Simulation summary

YAgO2 [P63/mmc] by derived from the RPA on formation and cohesion (on r²SCAN's orbitals) → formation energy per O atom by the RPA -5.00 eV
La2O3 [Pbcn] by derived from the RPA on formation and cohesion (on r²SCAN's orbitals) → formation energy per O atom by the RPA -5.90 eV
orthorhombic lanthanum yttrium oxide by derived from the RPA on formation and cohesion (on r²SCAN's orbitals) → formation energy per O atom by the RPA -6.24 eV
monoclinic Sr2LaTaO6 (strontium lanthanum tantalum oxide) [P2_1, no. 4] by derived from the RPA on formation and cohesion (on r²SCAN's orbitals) → formation energy per O atom by the RPA -5.59 eV